Computed values

Q: What does r2SCAN+rVV10 give for orthorhombic tin niobium oxide SnNb₂O₇ (space group Pnna)?
A: The formation enthalpy is -2.6 eV atom⁻¹.

Task: estimate the r2SCAN+rVV10 result for triclinic zirconium tungsten molybdenum oxide ZrWMoO₇ (space group P1).
Answer: magnetic moment per atom 0.0 μB/atom

Q: What does DFT-r2SCAN give for Cu2BeO4 (space group Fd-3m)?
A: The formation enthalpy is -1.2 eV atom⁻¹.

Q: What does DFT-r2SCAN give for tetragonal Ag-Ir-Ga compound Ag₂IrGa (space group I4/mmm)?
A: The theoretical density is 12.58 g/cm^3, the decomposition energy ΔEd (compound minus competing phases) is 178 meV per atom, the cohesion energy is 3.97 eV atom⁻¹ and the electronic DOS g(EF) is 0.31 per eV per atom.

Q: What does vdW-DF3-opt2 give for MgAl2SbAsSe4 (space group R-3m)?
A: The theoretical density is 4.33 g/cm^3 and the decomposition energy ΔEd (compound minus competing phases) is 38 meV per atom.

Task: estimate the r2SCAN+U result for monoclinic indium titanium oxide InTiO₃ (space group P2₁/c).
Answer: V/N 14 Å3/atom

Q: What does r2SCAN+rVV10 give for monoclinic bismuth telluride Bi₈Te₇ (space group C2/m)?
A: The magnetic moment per atom is 0.0 μB/atom.

Q: What does r2SCAN+rVV10 give for trigonal magnesium carbide MgC (space group P3)?
A: The theoretical density is 1.78 g/cm^3, the decomposition energy ΔEd (compound minus competing phases) is 55 meV per atom, the cohesion energy is 4.71 eV atom⁻¹ and the electronic DOS g(EF) is 0.23 per eV per atom.

Q: What does DFT-r2SCAN give for orthorhombic NaAgCuAuS₂ (space group Fddd)?
A: The magnetic moment per atom is 0.0 μB/atom.

Q: What does r2SCAN+rVV10 give for tetragonal barium mercury tin telluride BaHgSnTe₄ (space group P4/nbm)?
A: The theoretical density is 6.03 g/cm^3, the decomposition energy ΔEd (compound minus competing phases) is 14 meV per atom and the cohesion energy is 3.07 eV atom⁻¹.

Q: What does r2SCAN+rVV10 give for triclinic Pt₂TeSe₄ (space group P1̄)?
A: The V/N is 23 Å3/atom.

Task: estimate the DFT-HSE06 result for rhombohedral CsGeI₃ (space group R3m).
Answer: calculated smallest direct band-gap energy Eg,dir 1.41 eV
Experiment gives it a band gap of 1.63 eV.

Task: estimate the r2SCAN+rVV10 result for triclinic MoSbS₄ (space group P1).
Answer: theoretical density 3.98 g/cm^3, decomposition energy ΔEd (compound minus competing phases) 50 meV per atom and cohesion energy 4.10 eV atom⁻¹

Q: What does DFT-r2SCAN give for orthorhombic rubidium lithium niobium oxide Rb₂LiNbO₄ (space group Cmc2₁)?
A: The theoretical density is 3.75 g/cm^3, the decomposition energy ΔEd (compound minus competing phases) is 8 meV per atom and the cohesion energy is 5.04 eV atom⁻¹.

Task: estimate the DFT-r2SCAN result for a (010) slab of triclinic Ca₁₀Cr₆BO₂₆ (space group P1̄).
Answer: specific surface energy 0.6 J/m²

Q: What does DFT-r2SCAN give for rhombohedral copper indium oxide Cu₃InO₆ (space group R3̄m)?
A: The theoretical density is 5.19 g/cm^3, the decomposition energy ΔEd (compound minus competing phases) is 241 meV per atom, the cohesion energy is 3.80 eV atom⁻¹ and the electronic DOS g(EF) is 0.42 per eV per atom.

Q: What does DFT-r2SCAN give for the (013) surface of Cs2MgGe4 (space group Pccn)?
A: The specific surface energy is 0.1 J/m².

Task: estimate the DFT-r2SCAN result for orthorhombic titanium nitride Ti₃N₂ (space group Cmc2₁) (nonmagnetic calculation).
Answer: formation enthalpy -1.7 eV atom⁻¹

Q: What does a study of an altermagnet's splitting in HSE06 (with r2SCAN+rVV10's k-mesh correction) give for orthorhombic manganese iron bromide Mn₂FeBr₆ (space group Pnnm) (remark: from a coarse k-mesh)?
A: The average altermagnetic spin splitting (HSE06) is 0.050 eV.

Q: What does DFT-r2SCAN give for CuO (space group P42/m)?
A: The theoretical density is 6.62 g/cm^3, the decomposition energy ΔEd (compound minus competing phases) is 52 meV per atom and the cohesion energy is 4.09 eV atom⁻¹.
Measurements on CuO (monoclinic, C2/c) find a cohesive energy of 3.8272 eV per atom (0 K). Measurements on CuO (tenorite, C2/c) find a density of 6.4 g/cm³.

Q: What does PBEsol, with HSE06's band energies give for tetragonal LiGaAl₂As₂Se₂ (space group P4̄m2) (carriers: holes)?
A: The hole mobility μh along the most favorable axis, calculated with full matrix elements is 100 cm²/(V s), the in-plane hole mobility (ab plane of a tetragonal, trigonal or hexagonal crystal) is 100 cm²/(V s), the μh along c (tetragonal, trigonal or hexagonal) is 37 cm²/(V s), the weighted hole mobility μ(m*_DOS/me)^(3/2) is 42 cm²/(V s), the hole momentum relaxation time is 33 fs and the absolute value of the Seebeck coefficient S at p = 10¹⁸ cm⁻³ (p-type, same model) is 400 uV/K.

Q: What does DFT-r2SCAN give for hexagonal lithium hafnium boride LiHf₄B₆ (space group P6̄m2)?
A: The theoretical density is 9.72 g/cm^3, the cohesion energy is 6.64 eV atom⁻¹ and the electronic DOS g(EF) is 0.187 per eV per atom.

Q: What does r2SCAN+rVV10 give for trigonal Ag₄MnSO₃ (space group P3̄m1)?
A: The formation enthalpy is -0.6 eV atom⁻¹.

Q: What does r2SCAN+rVV10 give for monoclinic cesium silver mercury arsenide Cs₂Ag₂HgAs₂ (space group C2/m) (nonmagnetic calculation)?
A: The V/N is 39 Å3/atom.

Q: What does DFT-r2SCAN give for the (210) surface of Ru2P (space group Fm-3m)?
A: The work function Φ is 4.9 eV.

Q: What does r2SCAN+rVV10 give for trigonal manganese iron antimonide Mn₄Fe₃Sb₃ (space group P3̄m1)?
A: The maximum local magnetic moment is 4.10 μ_B, the μ0M is 0.15 T, the Fermi-level spin polarization magnitude is 21 % and the E(lowest non-FM order) − E(FM) is -34 meV per magnetic atom.

Task: estimate the DFT-r2SCAN result for monoclinic strontium bismuth nickel selenide SrBi₂NiSe₅ (space group C2/m).
Answer: maximum local magnetic moment 1.46 μ_B, μ0M 0.00 T and E(lowest non-FM order) − E(FM) -16 meV per magnetic atom

Task: estimate the DFT-r2SCAN result for Ra2LaTaO6 (space group R-3).
Answer: formation enthalpy -3.3 eV atom⁻¹

Q: What does r2SCAN+U give for Fe2TiO4 (space group C2/m)?
A: The calculated smallest direct band-gap energy Eg,dir is 2.08 eV.
Experimentally, Fe2TiO4 (Fd-3m) has a band gap of 2.2 eV.

Q: What does DFT-r2SCAN give for a (111) slab of L21 ScPt₂Sn?
A: The work function Φ is 4.7 eV.

Q: What does r2SCAN+rVV10 give for IrZn2Sb (space group Cmc21)?
A: The theoretical density is 10.90 g/cm^3, the decomposition energy ΔEd (compound minus competing phases) is 70 meV per atom, the cohesion energy is 3.68 eV atom⁻¹ and the electronic DOS g(EF) is 0.32 per eV per atom.

Task: estimate the r2SCAN+rVV10 result for CrIr2O7 (space group Cmmm).
Answer: formation enthalpy -1.2 eV atom⁻¹